DFT results

We ran N12 on tetragonal LaYCdZn intermetallic in P4mm and found that its heat of formation is -0.30 eV per atom.
When orthorhombic TaNbNi intermetallic in Fmmm is calculated with r2SCAN+rVV10, the heat of formation is -0.21 eV per atom.
When monoclinic potassium cadmium tin sulfide K2CdSnS4 in C2 is calculated with AM05, the heat of formation is -0.80 eV per atom.
When hexagonal sodium calcium lutetium hydride NaCaLuH6 in P-6 is calculated with DFT-PBEsol, the heat of formation is -0.56 eV per atom.
We ran DFT-r2SCAN on rhombohedral CaZnGa2 intermetallic in R-3m and found that its heat of formation is -0.37 eV per atom.
When GeAs2Te4 in R-3m is calculated with rVV10, the heat of formation is -0.03 eV per atom.
We ran DFT (LDA) on Mo3S2Te4 in P3m1 (remark: doubtful: it includes the strain energy of another functional's geometry) and found that its heat of formation is -0.30 eV per atom.
We ran BEEF-vdW on triclinic Au2P2TeSe3 in P1 and found that its heat of formation is 0.01 eV per atom.
We ran rev-vdW-DF2 on rhombohedral Sc2SiGeSe6 in R3 (remark: doubtful: it includes the strain energy of another functional's geometry) and found that its heat of formation is -1.01 eV per atom.
We ran PET-OMat-S (machine-learned potential) on tetragonal Au2ZnGeTe4 in I-4 and found that its heat of formation is -0.16 eV per atom.
We ran DFT-PBEsol on half-Heusler LiCdP in F-43m and found that its heat of formation is -0.47 eV per atom.
When orthorhombic BaCaV2Ni2Sb4 in C222 is calculated with DFT-PBEsol, the heat of formation is -0.37 eV per atom.
We ran HSE06+D3(BJ) on trigonal NbWS3Te in P3m1 and found that its heat of formation is -0.90 eV per atom.
We ran PET-MAD-S 1.6 (machine-learned potential) on tetragonal Rb4SSe in P4/mmm and found that its heat of formation is -1.25 eV per atom.
We ran DFT-r2SCAN on Cd6STe5 in C2/m (remark: doubtful: it includes the strain energy of another functional's geometry) and found that its heat of formation is -0.41 eV per atom.
When trigonal tantalum zirconium sulfide TaZr2S6 in P-3m1 is calculated with r2SCAN+rVV10, the heat of formation is -1.63 eV per atom.